## C (Fd-3m), Se on C's site, charge +1, spin 1/2, about Cs symmetry
DD-PBE0 on HSE06 geometries results
net spin on all the C atoms: 0.75 electrons
net spin on all the Se atoms: 0.25 electrons

## 4H-SiC, Si-site Pd, 4H crystal, hexagonal (h) silicon lattice site, Q = -1, electron spin 3/2, roughly C3v defect geometry
HSE06 hybrid DFT results
net spin on all the C atoms: 1.66 electrons
net spin on all the Pd atoms: 1.02 electrons
net spin on all the Si atoms: 0.32 electrons